[BLYP] monoclinic FeCuOS (Pm, No. 6): magnetic moment = 0.00 μB per atom
[GGA-PBEsol] SmLaSb2Te2 (P4mm), -0.75% biaxial strain in the (100) plane: computed band gap = 0.00 eV